Calculated properties

Calculations on Cr2FeGaN [P4/mmm, No. 123] with DFT-HSE06 yield a maximum spin magnetic moment on a single atom of 2.586 Bohr magnetons.

Experimentally, Ba2NiF6 (tetragonal, I4/mmm) has an ordered moment of 1.9 μB (for Ni, 4.2 K). Calculations on Ba2NiF6 [P-3m1] with rSCAN yield a maximum spin magnetic moment on a single atom of 1.741 Bohr magnetons.

With optPBE-vdW, we obtain for RbCrSe2 [R-3m, No. 166] (parallel spin alignment) a maximum spin magnetic moment on a single atom of 3.042 Bohr magnetons.

Calculations on FePd3B4 [Pmm2, No. 25] (120° magnetic spiral) with AM05 yield a maximum spin magnetic moment on a single atom of 1.194 Bohr magnetons.